| Crystal | Space group | System | Functional | Remark | Result | expt. |
|---|---|---|---|---|---|---|
| Ti2WP2 | P4/mbm | - | r²SCAN | - | electronic DOS in a window of about ±0.4 eV centered on the Fermi energy 0.537 states/eV per atom; modulus of rigidity (Hill average) 109.7 GPa; E_VRH 275.5 GPa; c11 330.5 GPa; c12 102.7 GPa; c13 133.1 GPa | - |
| AlB2-type yttrium diboride | - | substitutional rhenium impurity at the yttrium site (ReY), 1/18 substitution | GGA-PBEsol | - | electronic DOS in a window of about ±0.4 eV centered on the Fermi energy 0.304 states/eV per atom | - |
| Hf4CoZn | P4/mmm | - | LDA | - | electronic DOS in a window of about ±0.4 eV centered on the Fermi energy 0.787 states/eV per atom; spin polarization P close to the Fermi level -3.33 %; maximum local spin moment 0.248 μB | - |
| D022 Pt₃V | I4/mmm, #139 | - | HSE06 | - | electronic DOS in a window of about ±0.4 eV centered on the Fermi energy 0.595 states/eV per atom; spin polarization P close to the Fermi level 41.79 %; maximum local spin moment 1.905 μB | Pt3V (phase not stated): ordered moment 1 μB (for V, 1.7 K, atomically ordered) |
| Hf5Al2N3 | R-3m | neutral C interstitial, 40-atom cell | r²SCAN+SOC | - | electronic DOS in a window of about ±0.4 eV centered on the Fermi energy 0.320 states/eV per atom | - |
| Hf₃Ge₂ | P4/mbm, #127 | - | SCAN | - | electronic DOS in a window of about ±0.4 eV centered on the Fermi energy 0.628 states/eV per atom | - |
| RhIrNb₂ | P4/mmm, #123 | substitutional tantalum impurity at the niobium site (TaNb), 1/16 substitution | r²SCAN | - | electronic DOS in a window of about ±0.4 eV centered on the Fermi energy 0.777 states/eV per atom | - |
| ZnAgYLa | P4mm, #99 | - | r²SCAN+SOC | - | electronic DOS in a window of about ±0.4 eV centered on the Fermi energy 0.856 states/eV per atom | - |
| Mo₂NbHfN₄ | P3m1, #156 | substitutional tantalum impurity at the niobium site (TaNb), 1/4 substitution | r²SCAN | - | electronic DOS in a window of about ±0.4 eV centered on the Fermi energy 0.489 states/eV per atom | - |
| Ga₂CuSc₂ | P4/mbm, #127 | neutral gallium-site vacancy (VGa), supercell size: 30 atoms | r²SCAN+rVV10 | - | electronic DOS in a window of about ±0.4 eV centered on the Fermi energy 0.595 states/eV per atom | - |
| Co₆TiP₄ | P6̄m2, #187 | - | HSE06 | - | electronic DOS in a window of about ±0.4 eV centered on the Fermi energy 0.391 states/eV per atom | - |
| InY₂CaN | P4/mmm, #123 | - | r²SCAN | - | electronic DOS in a window of about ±0.4 eV centered on the Fermi energy 0.218 states/eV per atom | - |
| CdI2-type palladium ditelluride | - | substitutional silver impurity at the palladium site (AgPd), 1/9 substitution | HISS | - | electronic DOS in a window of about ±0.4 eV centered on the Fermi energy 0.358 states/eV per atom | - |
| paramontroseite vanadium(IV) oxide | Pnma, #62 | - | TM | - | electronic DOS in a window of about ±0.4 eV centered on the Fermi energy 0.452 states/eV per atom; spin polarization P close to the Fermi level 98.22 %; maximum local spin moment 1.043 μB | - |
| Pt₃RhCa₂Si₄ | P4̄m2, #115 | - | HSE06 | - | electronic DOS in a window of about ±0.4 eV centered on the Fermi energy 0.307 states/eV per atom | - |
| IrRu₇Si₈ | Fmmm, #69 | - | HSEsol | doubtful | electronic DOS in a window of about ±0.4 eV centered on the Fermi energy 0.155 states/eV per atom | - |